Calculated properties

With r2SCAN+rVV10, we obtain for C11H12ClO4P (space group P-1) a me* of 3.70 m0.
Calculations on monoclinic LiCrSi2O6 (space group C2/c, No. 15) with r2SCAN+U yield a magnetization M of 0.0 μ_B/atom.
With DFT-r2SCAN, we obtain for V4SiSe8 (space group F-43m) a B/G ratio of 1.45, a longitudinal speed of sound of 4.52 km/s, a S-wave velocity VS of 2.71 km/s, an average speed of sound of 3.00 km/s, a Debye characteristic temperature of 325 K and a minimum lattice thermal conductivity of 0.73 W/mK.
With DFT-r2SCAN, we obtain for tetragonal Mg2PdAg (space group P4/mmm, No. 123) a PDOS(EF) of palladium 4d orbitals per eV per atom of Pd of 0.17 and a PDOS(EF) of silver 4d orbitals per eV per atom of Ag of 0.030.
Calculations on orthorhombic (NH4)2S2O5 (space group Pnma, No. 62) with r2SCAN+rVV10 yield a n(N 2p) per atom summed over filled states of 4.2, a centroid of the occupied N 2p PDOS (E_VBM = 0) of -8.46 eV, a n(H 1s) per atom summed over filled states of 0.5, a centroid of the occupied H 1s PDOS (E_VBM = 0) of -8.54 eV, a n(S 3p) per atom summed over filled states of 2.2 and a centroid of the occupied S 3p PDOS (E_VBM = 0) of -6.18 eV.
Calculations on LaY2In (space group Immm) with DFT-r2SCAN yield a closest Y–In contact distance of 3.20 Å and a closest La–In contact distance of 3.43 Å.
With DFT-r2SCAN, we obtain for NbVRhPt (space group Pmmm) an average volume per atom of 15 Å3/atom.
Calculations on C20H14F2N2 (space group P21/c) with r2SCAN+rVV10 yield a n(C 2p) per atom summed over filled states of 2.7, a centroid of the occupied C 2p PDOS (E_VBM = 0) of -5.34 eV, a n(H 1s) per atom summed over filled states of 0.7, a centroid of the occupied H 1s PDOS (E_VBM = 0) of -6.31 eV, a n(N 2p) per atom summed over filled states of 3.5 and a centroid of the occupied N 2p PDOS (E_VBM = 0) of -3.74 eV.